Relaxed structures from a DFT study of these cases:
- C on O's site with added H near the interface of amorphous Al2O3 on amorphous InGaZn4O7
- C on O's site near the interface of amorphous Al2O3 on amorphous InGaZn4O7

They can include metastable forms and reference structures, such as a clean host or a free molecule. Learned potentials proposed many of the starting structures, and made any amorphous part.

A periodic cell (Al52CGa11In11O154Zn44, charge +4), relaxed in r2SCAN:
273
Lattice="11 0 0 0 11 0 0 0 25.5228" pbc="T T T"
O 2.212 0.263 0.036
Al 3.637 1.31 0.036
Zn 3.573 4.276 0.061
Zn 0.577 1.27 0.179
O 5.509 3.784 0.156
Zn 2.445 6.808 0.175
O 8.61 7.746 0.225
Al 10.713 4.528 0.341
Zn 5.132 8.632 0.428
Ga 6.67 0.474 0.52
Zn 10.58 7.856 0.451
O 7.034 9.708 0.625
In 7.615 5.827 0.689
O 3.229 8.744 0.755
Zn 8.648 2.319 1.37
O 3.027 5.546 1.431
O 6.049 7.195 1.478
O 3.932 1.904 1.694
O 10.448 1.552 1.829
O 6.887 1.361 2.128
O 7.779 3.962 2.067
O 10.868 4.432 2.143
O 0.833 7.603 2.143
In 5.729 3.165 2.231
In 7.773 8.447 2.179
Zn 4.48 6.497 2.357
Zn 1.347 5.717 2.487
Zn 2.353 8.85 2.526
O 8.695 6.583 2.597
Zn 10.672 10.893 2.756
Ga 3.073 0.951 3.015
O 1.694 10.671 2.974
O 9.553 9.359 3.071
Zn 0.363 2.761 3.171
O 4.925 4.833 3.278
In 9.002 4.786 3.614
Zn 10.497 7.671 3.559
O 3.812 7.913 3.583
O 6.996 9.609 3.721
Zn 6.414 0.61 3.849
O 4.442 10.983 3.79
O 2.173 2.365 3.92
Zn 5.194 9.104 4.306
O 1.96 5.459 4.389
O 5.42 2.455 4.48
In 3.474 3.879 4.616
Zn 5.894 5.732 4.69
Ga 8.717 10.022 4.707
O 10.366 0.221 4.819
O 10.278 3.384 4.751
O 1.004 8.479 4.878
Zn 1.201 10.426 4.937
O 9.973 6.356 5.019
Zn 2.606 7.267 4.977
O 7.636 4.956 5.259
O 7.704 0.436 5.431
O 6.534 7.374 5.411
Zn 4.398 0.71 5.621
In 0.413 4.916 5.746
Zn 9.422 1.63 5.895
Ga 8.28 6.862 5.902
O 4.685 4.774 6.03
O 9.059 8.729 6.019
O 2.512 0.293 6.13
In 6.47 3.319 6.168
O 5.002 9.74 6.219
Zn 1.372 1.748 6.495
O 1.851 3.613 6.669
In 0 8.2 6.665
O 3.209 7.698 6.764
Zn 5.216 7.844 6.772
Zn 6.613 10.728 6.934
O 5.442 1.452 7.131
O 8.222 2.547 7.144
Zn 3.07 9.665 7.234
O 0.593 6.296 7.402
O 10.777 1.589 7.549
O 8.695 6.803 7.74
Zn 4.61 5.121 7.938
O 1.068 9.48 7.927
O 6.216 4.131 8.208
Zn 2.353 6.846 8.246
O 5.473 6.85 8.413
Zn 4.168 1.301 8.543
Zn 9.676 2.949 8.513
Ga 1.907 3.71 8.534
O 7.03 9.755 8.536
Zn 0.191 0.075 8.663
Zn 6.968 2.412 8.703
Zn 7.219 5.756 8.844
Zn 10.196 5.762 8.81
In 8.747 8.554 8.997
O 4.04 10.229 8.987
O 3.019 5.107 9.053
O 2.622 2.162 9.19
O 0.303 4.073 9.341
O 8.718 4.566 9.36
Zn 6 8.372 9.384
O 9.614 10.311 9.694
O 5.624 1.707 9.971
O 2.499 7.646 9.999
O 8.48 2.138 10.071
O 10.396 7.257 10.098
O 7.498 7.359 10.253
In 2.539 9.713 10.388
Zn 5.445 10.767 10.38
O 1.104 0.217 10.451
Ga 8.434 0.416 10.678
Zn 3.195 5.227 11.025
Ga 0.98 7.319 11.027
Ga 8.349 3.818 11.051
In 2.238 1.804 11.293
Zn 0.204 4.445 11.296
O 7.03 10.443 11.335
Ga 5.404 2.818 11.385
O 6.537 4.283 11.407
Zn 10.704 10.161 11.49
O 3.808 0.039 11.56
O 3.717 3.475 11.632
C 4.363 6.867 11.559
Zn 8.845 7.085 11.638
O 4.947 7.825 11.68
O 9.452 5.137 11.864
O 1.133 8.895 11.946
O 1.515 5.792 12.021
O 0.505 2.729 12.097
O 9.44 0.44 12.269
O 9.376 8.728 12.537
O 8.32 2.827 12.862
Zn 6.851 5.266 13.014
Zn 7.964 9.934 12.988
O 5.558 1.764 13.094
Ga 10.013 2.054 13.102
Al 4.166 0.509 13.214
O 2.887 1.661 13.48
Zn 10.924 8.591 13.641
Zn 9.636 5.398 13.831
O 8.016 6.481 13.77
O 2.902 7.454 13.905
Zn 4.165 3.24 13.958
Al 1.813 6.037 14.038
Ga 7.04 2.453 14.14
Zn 1.374 2.749 14.128
O 2.651 4.426 14.231
O 0.109 6.736 14.228
O 4.156 10.136 14.288
O 0.02 1.292 14.389
O 10.453 3.791 14.399
O 6.131 4.12 14.393
O 5.948 8.112 14.457
O 1.13 9.713 14.648
O 7.113 10.476 14.594
Al 2.749 9.067 14.708
Zn 4.459 7.118 15.079
Al 7.472 7.432 15.227
Al 5.645 9.705 15.328
Al 0.25 0.009 15.487
O 7.723 1.803 15.71
O 1.636 5.865 15.942
O 9.635 10.352 15.908
Al 8.032 0.083 15.966
O 4.488 3.09 16.025
O 9.094 7.721 15.988
Al 10.674 3.713 16.135
Al 0.044 6.709 16.08
O 1.415 3.126 16.237
Al 2.758 4.378 16.152
Al 5.919 4.645 16.152
O 4.258 5.583 16.178
O 6.672 6.314 16.326
O 3.263 8.598 16.33
O 5.321 0.057 16.604
O 10.064 5.342 16.642
O 6.594 8.868 16.759
O 0.897 0.427 16.984
O 7.424 4.063 17.005
O 0.417 8.213 17.009
Al 9.792 8.962 17.016
Al 4.796 1.706 17.113
O 9.806 2.747 17.262
Al 1.573 1.876 17.553
Al 7.943 2.376 17.558
Al 8.58 5.25 17.649
O 7.745 0.099 17.741
Al 2.072 8.63 17.672
Al 3.625 6.087 17.831
O 3.26 1.447 17.942
Al 6.466 7.391 17.919
O 3.005 4.468 17.988
Al 6.138 10.21 18.05
O 6.11 2.318 18.17
O 5.158 6.333 18.584
O 7.828 6.518 18.628
O 2.517 7.177 18.559
O 9.471 9.395 18.694
O 2.279 9.949 18.799
O 1.061 2.805 18.956
O 5.891 8.73 19.07
O 8.746 1.87 19.186
Al 10.184 2.985 19.164
O 9.216 4.504 19.163
Al 8.975 0.109 19.308
Al 3.373 0.258 19.264
O 5.144 0.101 19.36
Al 2.476 3.989 19.627
Al 5.785 3 19.752
O 1.148 5.244 20.031
O 6.531 4.569 20.149
O 0.739 8.339 20.121
Al 10.01 8.436 20.083
O 3.979 2.991 20.157
Al 8.233 5.542 20.235
O 10.697 0.214 20.256
Al 5.279 5.793 20.274
Al 2.002 6.929 20.312
Al 1.206 10.069 20.399
O 9.388 6.913 20.52
O 3.594 5.497 20.636
Al 5.027 8.557 20.615
O 7.76 10.699 20.566
O 2.471 0.333 20.779
Al 6.134 0.264 20.943
O 10.537 3.001 20.988
O 3.296 8.26 20.965
O 5.981 1.999 21.184
O 5.891 7.108 21.26
Al 0.523 4.392 21.431
Al 10.763 1.386 21.685
O 9.539 9.128 21.659
O 5.296 9.896 21.691
Al 4.36 2.543 21.892
O 2.141 3.755 22.007
O 8.358 5.518 22.086
O 1.816 6.575 22.128
Al 9.034 7.262 22.236
Al 8.425 10.416 22.249
O 0.975 9.993 22.347
O 9.24 1.072 22.512
Al 3.272 5.286 22.515
Al 2.374 0.247 22.57
Al 2.954 8.027 22.739
O 3.999 1.064 22.774
O 4.732 4.043 22.813
O 1.099 1.548 22.93
O 6.845 0.26 22.99
O 10.773 4.8 22.991
O 7.646 7.905 23.063
O 4.2 6.794 23.174
Al 5.98 7.196 23.16
O 10.431 7.46 23.328
O 7.561 3.335 23.419
Al 8.956 4.535 23.381
Al 10.642 9.273 23.398
Al 5.078 10.492 23.421
Al 7.91 1.612 23.543
O 3.266 9.791 23.501
Al 1.646 3.2 23.744
Al 0.797 6.316 23.665
O 8.994 9.918 23.917
Al 6.053 4.178 24.021
O 2.297 5.043 24.097
O 5.769 8.833 24.143
O 1.916 7.829 24.205
O 6.524 5.845 24.276
Al 7.744 8.864 24.601
O 3.034 2.667 24.706
Al 2.139 9.522 25.021
O 5.066 0.364 25.116
O 0.41 3.103 25.093
O 0.322 9.522 25.11
O 9.091 4.691 25.16
O 8.039 1.431 25.275
O 0.399 6.096 25.461

A periodic cell (Al52CGa11In11O154Zn44, charge +4), relaxed in r2SCAN:
273
Lattice="11 0 0 0 11 0 0 0 25.5228" pbc="T T T"
O 2.225 0.279 0.021
Al 3.656 1.321 0.008
Zn 3.57 4.306 0.049
Zn 0.594 1.292 0.172
O 5.517 3.821 0.151
O 8.618 7.738 0.225
Zn 2.404 6.857 0.258
Al 10.73 4.539 0.35
Zn 10.585 7.868 0.444
Zn 5.131 8.64 0.414
Ga 6.686 0.486 0.494
O 7.054 9.72 0.606
In 7.61 5.824 0.685
O 3.235 8.767 0.783
Zn 8.641 2.34 1.361
O 3.02 5.544 1.45
O 6.044 7.203 1.459
O 3.952 1.9 1.664
O 10.437 1.572 1.801
O 6.888 1.368 2.101
O 7.767 3.982 2.073
O 10.859 4.462 2.147
O 0.844 7.621 2.143
In 5.719 3.182 2.22
In 7.762 8.456 2.157
Zn 4.483 6.51 2.36
Zn 1.336 5.733 2.521
O 8.673 6.607 2.638
Zn 2.377 8.861 2.58
Zn 10.673 10.901 2.701
Ga 3.047 0.956 2.968
O 9.543 9.377 3.023
O 1.663 10.672 2.975
Zn 0.319 2.784 3.16
O 4.949 4.875 3.299
Zn 10.505 7.705 3.559
O 3.801 7.884 3.626
In 8.921 4.819 3.656
O 6.964 9.582 3.716
Zn 6.308 0.568 3.768
O 2.148 2.401 3.802
O 4.376 10.95 3.763
O 5.375 2.446 4.366
O 1.935 5.505 4.423
Zn 5.219 8.989 4.419
In 3.417 3.89 4.515
Ga 8.689 10.09 4.63
O 10.197 3.423 4.727
O 10.31 0.252 4.769
Zn 5.777 5.806 4.813
O 1.001 8.475 4.926
Zn 1.125 10.445 4.946
O 9.932 6.422 5.067
Zn 2.647 7.301 5.099
O 7.652 0.502 5.342
O 7.563 5.034 5.346
Zn 4.28 0.633 5.595
O 6.395 7.438 5.594
In 0.362 4.932 5.729
Zn 9.416 1.672 5.856
Ga 8.202 7.01 5.851
O 8.977 8.792 5.938
O 4.597 4.698 5.992
In 6.383 3.218 6.056
O 2.42 0.277 6.161
O 4.915 9.776 6.206
O 1.723 3.6 6.646
In 10.858 8.148 6.65
Zn 6.578 10.773 6.793
Zn 1.4 1.682 6.864
O 3.331 7.674 6.889
O 5.377 1.447 7.053
O 8.18 2.581 7.092
Zn 5.385 8.13 7.258
Zn 2.976 9.641 7.253
O 0.551 6.277 7.439
O 10.645 1.504 7.589
O 8.655 6.91 7.737
Zn 4.562 5.169 7.833
O 0.976 9.378 7.885
O 6.11 3.997 8.104
Zn 7.392 5.42 8.102
Zn 2.258 6.963 8.293
O 6.648 9.595 8.335
Zn 4.132 1.328 8.523
Zn 9.657 2.93 8.512
Ga 1.852 3.845 8.469
O 5.696 6.632 8.514
Zn 6.918 2.314 8.62
Zn 10.968 10.876 8.606
O 2.478 2.172 8.947
Zn 10.203 5.837 8.898
O 3.013 5.167 9.027
O 3.869 10.351 8.969
In 8.204 8.513 9.151
O 8.706 4.595 9.292
O 0.294 4.082 9.401
O 9.369 10.208 9.649
Zn 5.642 10.466 9.847
O 5.603 1.62 9.907
O 8.421 2.178 10.033
O 2.537 7.689 10.054
O 0.935 0.158 10.326
Zn 6.088 6.154 10.302
O 10.44 7.194 10.26
In 2.525 9.778 10.473
Ga 8.388 0.471 10.692
O 7.486 7.345 10.696
In 2.072 1.803 11.031
Ga 8.299 3.845 11
Zn 3.02 5.09 10.976
Ga 1.046 7.356 11.095
O 6.97 10.446 11.227
Ga 5.327 2.708 11.344
O 6.427 4.377 11.324
Zn 0.19 4.471 11.346
Zn 10.604 10.112 11.446
O 3.624 3.368 11.481
O 3.474 0.305 11.636
C 4.824 7.4 11.565
O 4.741 8.508 11.75
Zn 9.034 7.088 11.785
O 9.426 5.075 11.877
O 1.131 8.95 11.987
O 0.557 2.742 12.122
O 1.566 5.798 12.058
O 9.424 0.504 12.227
O 9.399 8.812 12.599
O 8.263 2.856 12.799
Zn 7.855 9.902 12.896
O 5.58 1.761 13.015
Ga 9.994 2.096 13.109
Zn 6.882 5.278 13.054
Al 4.101 0.598 13.247
Zn 10.955 8.668 13.689
O 8.05 6.495 13.813
Zn 9.626 5.378 13.871
O 2.91 7.487 13.907
O 3.072 1.735 14.008
Al 1.819 6.087 14.039
Ga 7.02 2.439 14.11
Zn 1.438 2.712 14.102
Zn 4.221 3.277 14.211
O 0.088 6.756 14.175
O 4.206 10.13 14.211
O 2.662 4.482 14.272
O 0.036 1.29 14.351
O 10.395 3.737 14.368
O 6.141 4.134 14.376
O 5.957 8.083 14.462
O 7.134 10.453 14.564
Al 2.797 9.102 14.694
O 1.182 9.751 14.683
Zn 4.452 7.112 15.098
Al 7.484 7.452 15.279
Al 5.659 9.699 15.291
Al 0.284 0.047 15.494
O 7.754 1.796 15.662
Al 8.063 0.077 15.923
O 1.578 5.964 15.929
O 9.672 10.354 15.89
Al 10.959 6.761 16.048
O 9.159 7.71 16.006
O 4.771 3.104 16.149
Al 10.645 3.675 16.104
O 1.396 3.183 16.243
Al 2.622 4.529 16.18
Al 5.944 4.598 16.195
O 4.239 5.589 16.205
O 6.694 6.282 16.34
O 3.323 8.637 16.316
O 5.372 0.017 16.6
O 10.051 5.317 16.584
O 6.699 8.829 16.732
O 0.897 0.491 16.995
O 7.458 4.028 17.036
O 0.443 8.233 17.007
Al 9.829 8.993 17.026
Al 4.891 1.671 17.159
O 9.818 2.721 17.264
Al 1.628 1.917 17.543
Al 7.979 2.333 17.573
Al 2.113 8.622 17.645
O 7.796 0.104 17.712
Al 8.614 5.213 17.655
O 3.311 1.449 17.923
Al 3.692 6.066 17.888
Al 6.517 7.355 17.923
O 2.974 4.484 17.989
Al 6.198 10.18 18.031
O 6.2 2.246 18.241
O 5.232 6.279 18.607
O 7.886 6.5 18.628
O 2.582 7.191 18.557
O 9.497 9.397 18.703
O 2.293 9.949 18.773
O 1.104 2.803 18.971
O 5.917 8.701 19.039
Al 3.398 0.243 19.238
O 8.794 1.858 19.207
Al 10.229 2.969 19.167
O 9.278 4.498 19.167
O 5.17 0.065 19.339
Al 9.02 0.105 19.319
Al 2.502 3.993 19.652
Al 5.849 2.993 19.776
O 1.174 5.261 20.033
O 4.031 3.004 20.148
O 0.772 8.341 20.116
Al 10.044 8.434 20.086
O 6.593 4.557 20.18
Al 8.291 5.533 20.239
O 10.731 0.212 20.258
Al 5.33 5.77 20.308
Al 2.032 6.942 20.308
Al 1.238 10.07 20.386
O 9.432 6.91 20.526
O 3.628 5.5 20.626
Al 5.053 8.551 20.599
O 7.784 10.686 20.557
O 2.51 0.325 20.765
Al 6.156 0.251 20.92
O 10.567 3.003 20.992
O 3.325 8.264 20.962
O 6.006 1.979 21.201
O 5.928 7.114 21.256
Al 0.54 4.404 21.426
Al 10.787 1.387 21.685
O 9.569 9.129 21.658
O 5.323 9.889 21.678
Al 4.382 2.541 21.887
O 2.169 3.76 21.978
O 8.397 5.522 22.09
O 1.847 6.586 22.126
Al 9.067 7.264 22.24
Al 8.445 10.409 22.25
O 1.003 9.997 22.342
O 9.259 1.069 22.501
Al 3.296 5.292 22.508
Al 2.398 0.246 22.56
Al 2.986 8.027 22.744
O 4.018 1.064 22.768
O 4.759 4.049 22.797
O 1.126 1.554 22.921
O 6.872 0.246 22.993
O 10.802 4.8 22.994
O 7.673 7.916 23.055
O 4.233 6.79 23.16
Al 6.008 7.203 23.154
O 10.466 7.463 23.329
O 7.58 3.341 23.41
Al 8.982 4.537 23.388
Al 10.671 9.276 23.394
Al 5.102 10.49 23.409
Al 7.926 1.615 23.526
O 3.291 9.791 23.499
Al 1.664 3.213 23.731
Al 0.838 6.32 23.671
O 9.024 9.917 23.917
Al 6.072 4.186 24.012
O 2.311 5.042 24.079
O 5.788 8.83 24.136
O 1.958 7.825 24.218
O 6.557 5.85 24.26
Al 7.765 8.868 24.596
O 3.062 2.684 24.682
Al 2.16 9.531 25.024
O 5.082 0.364 25.096
O 0.437 3.123 25.09
O 0.346 9.52 25.106
O 9.106 4.692 25.168
O 8.055 1.447 25.258
O 0.414 6.107 25.462

A periodic cell (Al52CGa11In11O154Zn44, charge +4), relaxed in r2SCAN:
273
Lattice="11 0 0 0 11 0 0 0 25.5228" pbc="T T T"
Al 3.664 1.33 0.045
Zn 3.635 4.343 0.047
O 2.235 0.289 0.052
O 5.576 3.873 0.138
Zn 0.597 1.298 0.174
Zn 2.427 6.842 0.181
O 8.616 7.742 0.195
Al 10.738 4.564 0.332
Zn 10.591 7.886 0.395
Zn 5.14 8.638 0.356
Ga 6.697 0.491 0.494
In 7.604 5.823 0.626
O 7.054 9.721 0.585
O 3.247 8.77 0.747
Zn 8.65 2.33 1.37
O 3.016 5.571 1.432
O 6.048 7.197 1.429
O 3.957 1.888 1.711
O 10.439 1.556 1.809
O 7.78 3.999 2.035
O 6.904 1.357 2.111
O 10.857 4.469 2.13
O 0.812 7.619 2.106
In 7.748 8.458 2.139
In 5.747 3.18 2.216
Zn 4.48 6.527 2.34
Zn 1.338 5.742 2.497
Zn 2.341 8.846 2.519
O 8.705 6.622 2.641
Zn 10.631 10.909 2.763
Ga 3.025 0.928 2.995
O 1.64 10.644 2.992
Zn 0.303 2.791 3.145
O 9.507 9.376 3.051
O 4.895 4.86 3.26
Zn 10.42 7.638 3.489
In 8.896 4.803 3.649
O 3.762 7.887 3.596
O 6.931 9.591 3.694
Zn 6.291 0.613 3.821
O 4.359 10.964 3.823
O 2.11 2.351 3.859
O 5.47 2.485 4.345
O 1.897 5.435 4.412
Zn 5.197 8.988 4.368
In 3.418 3.844 4.489
O 10.16 3.371 4.712
Ga 8.626 10.012 4.672
O 10.279 0.194 4.846
Zn 5.742 5.712 4.777
O 0.902 8.365 4.863
Zn 1.073 10.302 4.94
Zn 2.575 7.258 5.018
O 9.873 6.356 5.112
O 7.525 4.968 5.321
O 7.628 0.444 5.414
O 6.326 7.351 5.532
Zn 4.186 0.468 5.687
In 0.317 4.859 5.724
Ga 8.097 6.864 5.923
Zn 9.309 1.579 5.953
O 4.55 4.647 6.008
O 8.848 8.683 5.971
In 6.349 3.19 6.139
O 2.311 0.171 6.192
O 4.955 9.694 6.207
Zn 1.186 1.629 6.555
In 10.75 8.002 6.571
O 1.654 3.502 6.663
O 3.159 7.645 6.833
Zn 6.545 10.709 6.874
O 5.281 1.4 7.046
Zn 5.186 7.979 7.061
O 8.107 2.524 7.218
Zn 2.715 9.543 7.399
O 0.409 6.149 7.47
O 10.612 1.492 7.653
O 8.507 6.794 7.83
O 0.754 9.29 7.797
Zn 4.413 5 7.88
O 5.989 3.938 8.188
Zn 2.15 6.778 8.211
O 6.733 9.598 8.447
Zn 4.006 1.192 8.476
Ga 1.691 3.675 8.49
O 5.47 6.622 8.452
Zn 9.499 2.886 8.633
Zn 7.11 5.483 8.565
Zn 10.995 10.845 8.605
Zn 6.805 2.312 8.773
Zn 10.013 5.737 8.946
O 3.726 10.296 8.933
O 2.87 5.007 9.056
O 2.515 2.183 9.17
In 8.333 8.485 9.162
O 0.111 3.974 9.387
O 8.461 4.594 9.567
O 9.384 10.225 9.7
O 5.524 1.325 9.904
O 2.422 7.59 9.899
Zn 5.622 10.264 9.888
Zn 5.375 7.471 10.064
O 8.272 2.166 10.168
O 10.279 7.157 10.294
O 1.084 10.895 10.315
In 2.796 9.547 10.682
Ga 8.385 0.442 10.754
O 7.3 7.601 10.79
Zn 3.055 4.795 10.98
Ga 0.99 7.25 10.982
In 1.881 1.626 11.069
O 4.773 8.843 11.16
Ga 8.159 3.837 11.307
Zn 0.177 4.406 11.332
Zn 10.681 9.962 11.361
Ga 4.899 1.815 11.498
O 7.008 10.506 11.532
O 3.729 3.217 11.786
O 3.523 0.44 11.892
Zn 8.871 7.012 11.892
O 6.455 4.79 11.96
O 9.484 4.96 11.955
O 1.604 5.714 11.963
O 1.224 8.778 11.986
O 9.601 0.503 12.168
O 0.566 2.711 12.187
Zn 6.411 8.721 12.262
O 9.526 8.827 12.616
O 8.183 2.645 12.913
C 6.125 5.142 13.135
Ga 9.978 2.073 13.199
Zn 8.392 10.239 13.176
O 5.471 1.592 13.289
Al 3.967 0.473 13.642
O 8.204 6.532 13.706
Zn 0.124 8.607 13.655
O 3.122 7.351 13.836
Zn 9.567 5.281 13.905
Al 1.878 6.062 13.909
Zn 4.097 3.2 13.988
Zn 4.932 6.62 14.032
O 0.173 6.698 14.132
Zn 1.409 2.637 14.153
O 2.594 4.418 14.18
O 6.475 4.377 14.161
O 6.253 8.254 14.157
O 0.099 1.132 14.291
Ga 6.927 2.386 14.301
O 10.36 3.645 14.412
O 4.25 9.94 14.405
O 3.013 1.613 14.457
O 7.281 10.632 14.634
O 1.38 9.591 14.778
Al 2.957 8.772 14.901
Al 7.681 7.443 15.097
Al 5.849 9.73 15.281
Al 0.442 10.955 15.491
O 5.291 2.975 15.71
O 7.919 1.872 15.781
O 4.37 5.527 15.85
O 1.728 6.084 15.873
O 9.777 10.369 15.928
Al 8.206 0.165 16.044
Al 0.063 6.809 15.993
O 9.249 7.743 15.969
Al 10.699 3.732 16.124
Al 2.674 4.603 16.053
Al 6.049 4.746 16.062
O 1.438 3.266 16.196
O 6.741 6.417 16.159
O 3.35 8.259 16.544
O 5.446 0.074 16.554
O 10.174 5.383 16.579
O 6.687 8.884 16.649
O 7.55 4.184 16.934
O 0.991 0.546 16.963
Al 5.022 1.747 17.015
O 0.471 8.242 17.047
Al 9.866 8.993 17.049
O 9.893 2.812 17.298
Al 3.658 6.463 17.403
Al 1.714 1.988 17.46
Al 8.04 2.521 17.572
Al 8.711 5.325 17.624
O 7.827 0.062 17.773
O 3.427 1.575 17.796
O 3.115 4.684 17.782
Al 6.519 7.429 17.784
Al 2.064 8.613 17.82
Al 6.206 10.243 18.02
O 6.238 2.396 18.161
O 5.165 6.402 18.354
O 7.884 6.582 18.533
O 2.561 7.151 18.605
O 9.542 9.445 18.705
O 2.367 10.051 18.752
O 1.2 2.907 18.867
O 5.929 8.763 18.982
Al 10.291 3.032 19.146
O 9.288 4.562 19.145
Al 3.447 0.393 19.189
O 8.823 1.923 19.175
O 5.209 0.164 19.305
Al 9.028 0.159 19.308
Al 2.583 4.159 19.407
Al 5.82 3.089 19.72
O 4.007 3.096 20.036
O 1.228 5.254 20.02
O 6.557 4.677 20.051
Al 5.287 5.906 20.074
O 0.828 8.409 20.055
Al 10.095 8.501 20.082
O 10.76 0.258 20.232
Al 8.265 5.607 20.187
Al 2.111 6.928 20.31
Al 1.29 10.144 20.361
O 9.396 7 20.467
O 3.651 5.569 20.589
Al 5.072 8.641 20.553
O 7.804 10.757 20.561
O 2.537 0.435 20.726
Al 6.176 0.355 20.917
O 10.665 3 20.944
O 3.347 8.331 20.947
O 5.955 2.081 21.146
O 5.923 7.167 21.149
Al 0.684 4.351 21.414
O 5.335 9.973 21.642
Al 10.825 1.398 21.682
O 9.618 9.192 21.654
Al 4.277 2.645 21.824
O 2.295 3.734 22.047
O 8.444 5.544 22.036
O 1.884 6.6 22.106
Al 9.085 7.29 22.197
Al 8.459 10.454 22.236
O 1.037 10.054 22.3
Al 2.429 0.306 22.535
O 9.294 1.106 22.503
Al 3.365 5.333 22.496
O 4.027 1.141 22.74
Al 3.013 8.08 22.717
O 4.786 4.095 22.777
O 1.146 1.586 22.939
O 10.872 4.788 22.95
O 6.88 0.322 22.958
O 7.688 7.949 22.991
O 4.263 6.848 23.126
Al 6.029 7.232 23.07
Al 9.034 4.556 23.333
O 10.488 7.483 23.278
Al 10.684 9.31 23.347
O 7.622 3.374 23.377
Al 5.115 10.559 23.381
Al 7.955 1.653 23.525
O 3.31 9.848 23.482
Al 0.859 6.339 23.629
Al 1.709 3.24 23.772
O 9.02 9.939 23.9
Al 6.106 4.213 23.967
O 2.367 5.097 24.089
O 5.815 8.872 24.086
O 6.575 5.886 24.196
O 1.971 7.867 24.175
Al 7.764 8.878 24.562
O 3.089 2.711 24.738
Al 2.172 9.557 25
O 5.094 0.399 25.088
O 0.459 3.14 25.104
O 9.131 4.728 25.115
O 0.354 9.548 25.06
O 8.058 1.468 25.256
O 0.424 6.126 25.418
